Computed values

InAl4P4Sb (No. 160), neutral Sb monovacancy, supercell of 40 atoms; PBEsol+D3(BJ); net spin magnetization integrated over the cell 1 μ_B; largest local magnetic moment (spin contribution) 0.431 μ_B
Ba2CaB2Se2S4 (P-1); PET-OMAD-S (machine-learned potential); G_Hill 17.19 GPa; VRH-averaged elastic modulus E 44.77 GPa; largest normal-mode wavenumber at the simulation cell's Brillouin-zone center 852.2 cm^-1; mixing enthalpy with respect to C2/m Ba2CaB2S6 and C2/m Ba2CaB2Se6 3.469 meV atom⁻¹; Poisson's ratio (Hill) 0.302; longitudinal wave velocity of the polycrystalline aggregate 3.968 km/s
Fe5Co3Ni2 (No. 12); r2SCAN meta-GGA; total magnetic moment per atom 2.18 μB/atom
Ti2WMoTe8 (P-6m2), neutral Ti vacancy, 48-atom cell; r²SCAN+rVV10 (remark: doubtful: the cell, or its vacuum, may be too small for this result); average outward displacement of the defect's nearest neighbors 0.076 Å; maximum host-atom displacement 1.005 Å
(100)-oriented Pd2NiF8 surface (No. 12), thickness t = 13.4 Å; SOGGA (remark: not the ground state); computed Eg 0.00 eV
Ca4BiTe2I (No. 139); HSE06 hybrid DFT; E_form -1.57 eV per atom
MgScS2 (No. 166), neutral S interstitial, supercell of 28 atoms; r2SCAN meta-GGA; mean density of states in a window of roughly ±0.4 eV centred on EF 0.331 states/eV per atom
PdCo7Si2Ge2 (Pm), neutral B interstitial, 24-atom cell; r2SCAN meta-GGA; maximum host-atom displacement 0.418 Å
LaY14Zr (No. 123), neutral Y monovacancy (site 2 of 5), 32 atoms per supercell, pure elements as reference; HSE06 hybrid DFT (remark: doubtful: it includes the strain energy of another functional's geometry); formation energy 1.85 eV
A-type Y2O3 (No. 164); vdW-DF2; computed largest eigenvalue gap in the neighborhood of the Fermi level 4.271 eV; computed energy of the lowest unoccupied state relative to the highest occupied state 4.271 eV; vs measured: Y2O3 (Ia-3): band gap = 5.6 eV (approximate value)
Ca2RuIr3Si4 (P-4m2), neutral Ru vacancy, 40-atom cell; GGA-PBEsol; mean density of states in a window of roughly ±0.4 eV centred on EF 0.457 states/eV per atom
SrCuPtGe2 (I-4m2), (100) surface, 10.7 Å film; GGA-PBEsol; surface energy per unit area 1.00 J/m2